DFT results

Compound; Space group; System; Theory; Remark; Result
Si; Fd-3m; N on Si's site at the perfect screw dislocation, Burgers vector 1/2⟨110⟩, line along ⟨110⟩, core structure: glide set, reconstructed with a double period, one defect per 15.4 Å of line; HSE06 on r²SCAN geometries; not checked against measurements; "most stable charge state (at the core, Fermi level at mid-gap) 0.00 e; most stable charge state (in the bulk, Fermi level at mid-gap) 0.00 e; transition level above the bulk valence band (+1/0, at the core) 0.26 eV; transition level above the bulk valence band (+1/0, in the bulk) 0.45 eV; transition level above the bulk valence band (0/-1, in the bulk) 0.94 eV"
silicon carbide; No. 216; interstitial fluorine at the 30° Shockley partial with an carbon core, Burgers vector 1/6⟨112⟩, line along ⟨110⟩, glide plane (111), core structure: glide set, with its core atoms paired along the line, one defect per 12.3 Å of line; HSE06 on r²SCAN geometries; not checked against measurements; "most stable charge state (at the core, Fermi level at mid-gap) -1 e; most stable charge state (in the bulk, Fermi level at mid-gap) 1 e; transition level above the bulk valence band (+1/0, at the core) 0.84 eV; transition level above the bulk valence band (0/-1, at the core) 0.90 eV; transition level above the bulk valence band (+1/-1, in the bulk) 1.15 eV"
GaN; P63mc; F on N's site at the perfect basal screw dislocation, Burgers vector 1/3⟨11-20⟩, line along ⟨11-20⟩, core structure: shuffle set, in the middle of a six-membered ring, one defect per 12.7 Å of line; HSE06 on r²SCAN geometries; not checked against measurements; "most stable charge state (at the core, Fermi level at mid-gap) 2 e; most stable charge state (in the bulk, Fermi level at mid-gap) 2 e; transition level above the bulk valence band (+2/0, at the core) 2.07 eV; transition level above the bulk valence band (+2/0, in the bulk) 2.69 eV"